{"compound": "Sr2EuMoO6", "space_group": "C2/m", "method": "r2SCAN meta-GGA", "E_f [eV/atom]": -2.89}
{"compound": "C12H16Cl2CuN4O8", "space_group": "P-1", "method": "r²SCAN+rVV10 shifted to the HSE06 gap", "n(589 nm) at 34° from the b axis": 1.55, "n(589 nm) at 58° from the b axis": 1.78, "index of refraction at 589 nm along a principal axis tilted 33° from a": 1.79}
{"compound": "CsNaPuF6", "space_group": "P-31c", "method": "r²SCAN+U", "energy above the ground-state hull [meV atom⁻¹]": 59, "ρ [g/cc]": 4.26}
{"compound": "BaMg2In3", "space_group": "Cmcm", "method": "r2SCAN meta-GGA", "product of resistivity and electron mean free path along the least favourable axis [×10⁻¹⁶ Ω m²]": 29.1}
{"compound": "Ti2FeGe2", "space_group": "C2/m", "method": "r2SCAN meta-GGA", "product of resistivity and electron mean free path along the least favourable axis [×10⁻¹⁶ Ω m²]": 35.5}
{"compound": "Mo2Mn4Ga3C3", "space_group": "C2/c", "method": "r2SCAN meta-GGA", "Drude plasma energy ħΩ_p [eV]": 2.71, "Fermi velocity vF (rms) [×10⁵ m/s]": 3.08, "ρλ [×10⁻¹⁶ Ω m²]": 22.6, "minimum unscreened plasma frequency [eV]": 2.21, "highest plasma frequency ωp in any direction [eV]": 3.00, "resistivity–mean free path product along the best axis [×10⁻¹⁶ Ω m²]": 19.2}
{"compound": "ZrTiZnAl", "space_group": "P4mm", "method": "r2SCAN meta-GGA", "first-neighbor distance r(Ti–Zn) [Å]": 2.79, "first-neighbor distance r(Ti–Al) [Å]": 2.84, "first-neighbor distance r(Zr–Zn) [Å]": 2.93}
{"compound": "Sc3Ru", "space_group": "Cmcm", "method": "r2SCAN meta-GGA", "theoretical energy gap [eV]": 0.00}
{"compound": "Sc4Pt2CuAu", "space_group": "R-3m", "method": "r2SCAN meta-GGA", "E_f [eV/atom]": -0.96}
{"compound": "La6AlSb2", "space_group": "P-62m", "method": "r²SCAN+rVV10", "remark": "metallic, and in good metals electrons carry most of the heat", "Pugh's ductility index (B/G)": 1.92, "longitudinal elastic wave velocity (vl) [km s⁻¹]": 3.63, "transverse elastic wave velocity vt [km s⁻¹]": 2.01, "average elastic wave velocity vm [km s⁻¹]": 2.24, "θ_Debye [K]": 207, "glass limit of κ_lat [W/m·K]": 0.41}
{"compound": "Y6Mg23Ru", "space_group": "Fm-3m", "method": "r2SCAN meta-GGA", "Bader volume averaged over Y sites [Å3]": 21.1, "Bader volume averaged over Mg sites [Å3]": 24.6, "Bader volume averaged over Ru sites [Å3]": 38.5}
{"compound": "Zr3Co2In2", "space_group": "Cmmm", "method": "r2SCAN meta-GGA", "DOS(EF) [per eV per atom]": 0.42}
{"compound": "BaSb2Cl12", "space_group": "P1", "method": "r²SCAN+rVV10", "atomic volume [Å3/atom]": 28.1}
{"compound": "Mo2Ru3Ga", "space_group": "P4/mmm", "system": "Ru-99 Moessbauer spectrometry", "method": "r2SCAN meta-GGA", "site-averaged isomer shift δIS (rel. to Ru metal) [mm/s]": -0.13}
{"compound": "C4H12N2NiO6S2", "space_group": "P21/c", "method": "r²SCAN+rVV10", "E_f [eV/atom]": -0.63}
{"compound": "Sc2TiCo5B2", "space_group": "P4/mbm", "method": "r2SCAN meta-GGA", "atomic volume [Å3/atom]": 11.4}